Simulation summary

1. C₄LiO₂Ti₅ (space group P3̄m1): phonons alone in PBEsol, at 300 K mean free path of electrons at 300 K 20.2 nm